Task: estimate the QSGW result for rubidium gold hydride (Rb₂AuH₅) [I4mm] (+3.6% biaxial strain in the (001) plane).
Answer: calculated smallest direct gap 4.451 eV

Task: estimate the r²SCAN result for Cs4SiGeS6 [Cm].
Answer: formation energy -1.26 eV/atom

Q: What does MEAM (force field) give for α-Ti [P6₃/mmc] (+3.6% shear strain between [0001] and [11-20])?
A: The energy relative to the unstrained cell is 3.009 meV/atom and the shear stress is 1.539 GPa.

Q: What does GGA-PBEsol give for Zr₂Cu₂GeSiSb₂ [P4̄m2] (on the lattice of Zr2Cu2GeSiAs2)?
A: The phonon-limited resistivity at 300 K is 21.5 μΩ cm.

Task: estimate the HSEsol result for hafnium zirconium titanium oxide (Hf₂ZrTiO₈) [Cmm2] (-2.4% biaxial strain in the (001) plane).
Answer: calculated band gap 4.46 eV

Q: What does PET-OMat-S (machine-learned potential) give for HgYAuGa intermetallic [F4̄3m]?
A: The longitudinal speed of sound in a polycrystal is 2.674 km/s, the transverse speed of sound in a polycrystal is 0.804 km/s and the elastic Debye temperature is 98.58 K.

Q: What does GGA-PBEsol give for barium zinc tin germanide (BaZn₂SnGe) [Imm2]?
A: The volume is 23.0 Å³/atom.

Task: estimate the SCAN+rVV10 result for 1T-TiTe2 [P-3m1] (+3% shear strain between [1-100] and [11-20]).
Answer: density of states within about 0.2 eV of the Fermi level 0.432 states/eV per atom, mean Fermi velocity 4.107 10⁵ m/s, energy relative to the unstrained cell 1.736 meV/atom and shear stress 0.783 GPa

Task: estimate the MACE-MPA-0 (machine-learned potential) result for MgSbSe₂I [C2/m] (remark: without LO-TO splitting).
Answer: highest zone-center phonon frequency 233 cm-1

Q: What does r²SCAN give for Hf₄PtRh intermetallic [P4/mmm]?
A: The resistivity times mean free path, ρλ (along c) is 12.73 10⁻¹⁶ Ω m².

Q: What does AM05 give for Na2HfBr2I4 [C2/m]?
A: The calculated smallest direct gap is 2.296 eV.

Task: estimate the rev-vdW-DF2 result for YZnSn₂ intermetallic [P4/nmm].
Answer: volume 23.1 Å³/atom

Task: estimate the SevenNet-0 (machine-learned potential) result for Ba₃OSe₂ [P3̄m1].
Answer: lowest optical phonon at the zone centre (negative if imaginary) -48.89 cm⁻¹

Task: estimate the r2SCAN+rVV10 result for indium selenide (In₂Se) [P3̄m1] (-1.5% biaxial strain in the (11-20) plane).
Answer: density of states within about 0.2 eV of the Fermi level 0.293 states/eV per atom and mean Fermi velocity 8.513 10⁵ m/s

Task: estimate the r2SCAN+D3(BJ)-ATM result for RuPt₃ intermetallic [I4/mmm].
Answer: density of states within about 0.2 eV of the Fermi level 1.242 states/eV per atom and mean Fermi velocity 3.803 10⁵ m/s

Q: What does r²SCAN give for sodium lanthanum bismuth sulfide (Na₂LaBiS₄) [P2/m] (remark: without LO-TO splitting)?
A: The highest zone-center phonon frequency is 265 cm-1.

Task: estimate the HSE06+D3 result for lead cadmium iodide (Pb₂CdI₆) [P3̄1m] (-0.75% biaxial strain in the (0001) plane).
Answer: strain normal to the (0001) plane 0.620 %

Q: What does r2SCAN+rVV10 give for calcium gallium oxide (CaGa₂O₄) [Fd3̄m]?
A: The formation energy is -2.42 eV/atom.

Q: What does PET-MAD-S 1.6 (machine-learned potential) give for HfVCN [Pmn2₁]?
A: The lowest optical phonon at the zone centre (negative if imaginary) is 86.62 cm⁻¹.

Q: What does HSE06 give for Co₄Rh intermetallic [I4/m] (+2% biaxial strain in the (001) plane)?
A: The density of states within about 0.2 eV of the Fermi level is 0.495 states/eV per atom, the spin polarisation near the Fermi level is -53.07 %, the largest spin moment on one atom is 2.115 μB, the energy relative to the unstrained cell is 3.134 meV/atom and the mean in-plane stress, positive in tension is 1.534 GPa.

Q: What does mBJ give for strontium tin nitride (SrSnN₂) [I4̄2d]?
A: The mean electron effective mass is 0.34 m_e.

Q: What does MS-B86bl give for ScZrRuPt [F-43m]?
A: The density of states within about 0.2 eV of the Fermi level is 0.717 states/eV per atom and the mean Fermi velocity is 4.462 10⁵ m/s.

Q: What does r²SCAN give for rubidium lithium bromide (RbLiBr₂) [Immm]?
A: The lattice constant a is 4.303 Å, the lattice constant b is 7.526 Å, the lattice constant c is 15.58 Å, the density is 3.320 g/cm³, the mean distance to the nearest neighbour is 2.756 Å and the shortest distance from Br to its first shell of neighbours is 2.503 Å.

Task: estimate the WC result for iron gold antimonide (FeAu₂Sb) [I4/mmm] (remark: not the ground state).
Answer: density of states within about 0.2 eV of the Fermi level 1.063 states/eV per atom, mean Fermi velocity 3.030 10⁵ m/s, spin polarisation near the Fermi level -58.94 % and largest spin moment on one atom 2.729 μB